Calculated properties

* α-quartz silica (space group P3221, no. 154), F at an interstitial site (F(i)), charge 0, spin 1/2, about C1 symmetry, nucleus: O with 2 Si at 1.60 to 1.62 Å, 2.57 Å from the atom with the most spin: DD-PBE0 on HSE06 geometries ¹⁷O A_iso -12.1 MHz, ¹⁷O axial hyperfine parameter b with A∥ = a + 2b -4.93 MHz, ¹⁷O CQ -5.51 MHz, net spin within the atom's Voronoi cell 0.024 electrons